[r²SCAN] Pb2BeSi2O7 in P4_2/mnm: electronic permittivity = 3.88, lowest optical vibration at Γ = -20 cm⁻¹, highest vibration at Γ, with the longitudinal shift = 1065 cm⁻¹